DFT results

* Cu3Mg2PtZn6 (#44): SevenNet-l3i5 (machine-learned potential) energy of formation -0.24 eV per atom
* CaPt2SnZr (#119): HSE06 energy of formation -0.96 eV per atom
* As5Ga6InSb2 (#44), under 3 GPa pressure: PET-OMat-S (machine-learned potential) (remark: without LO-TO splitting) top optical phonon 264 cm⁻¹
* ordered Cd0.2Zn0.8Te (#156), (0001) plane strained biaxially by +1%: r²SCAN (remark: without LO-TO splitting) top optical phonon 198 cm⁻¹
* As2Ga5InP4 (#156): LDA mean electron mass 0.07 electron masses
* PtYZr (#129): HSE06 (remark: without LO-TO splitting) top optical phonon 236 cm⁻¹
* Al2Ba2Pt (#166): HSE12 calculated band gap 0.00 eV
* TiTa4Mo (C2/m), +1.5% uniaxial strain along [100]: PET-OMat-S (machine-learned potential) lowest optical phonon at the zone centre (negative if imaginary) 95.38 cm⁻¹
* ordered AlP0.2Sb0.8 (#160): vdW-DF2 elastic constant C44 26.10 GPa, Poisson's ratio (Hill average) 0.235, Vickers hardness (empirical estimate) 4.344 GPa, longitudinal speed of sound in a polycrystal 4.787 km/s, transverse speed of sound in a polycrystal 2.819 km/s, elastic Debye temperature 299.5 K
* CsRbTe (P42/mmc): PBEsol lowest optical phonon at the zone centre (negative if imaginary) 40.63 cm⁻¹, mean electronic relative permittivity 3.595, long-wavelength refractive index (mean over directions) 1.896, birefringence (extraordinary less ordinary index) 0.000
* Hf2Si2TaZr (#42): PET-OMAD-S (machine-learned potential) lowest optical phonon at the zone centre (negative if imaginary) 99.76 cm⁻¹
* GeLi2S2Se2Sr (#5), (001) plane strained biaxially by +2%: PET-OMat-S+D3(BJ) (machine-learned potential) volume 22.4 Å³ per atom